First-principles data

Within r2SCAN on HSE06 geometries, Zn on Ga's site next to a vacancy of N in wurtzite GaN (space group P63mc) (charge +1, spin 1/2, about Cs symmetry, nucleus: Ga with 3 N at 1.90 Å, with the most spin, mean of 2 alike) (remark: this charge is never the stable one; the isotropic part lacks core polarization; in a test radical the isotropic part was over 25% off the all-electron value) is found to have a gallium-69 contact hyperfine constant of 162 MHz and a ⁶⁹Ga anisotropic hyperfine parameter b (A∥ = a + 2b) of 34.5 MHz.
Within PBEsol on HSE06 geometries, the W_Ga defect in β-Ga2O3 (charge 0, spin 3/2, on the Ga site with 6 O at a mean 2.00 Å, about Cs symmetry, nucleus: Ga with 4 O at 1.83 to 1.87 Å, 3.33 Å from the atom with the most spin) (remark: rough, as it's sensitive to the k-mesh; the isotropic part lacks core polarization) is found to have a gallium-69 contact hyperfine constant of 9.04 MHz and a ⁶⁹Ga anisotropic hyperfine parameter b (A∥ = a + 2b) of 0.49 MHz.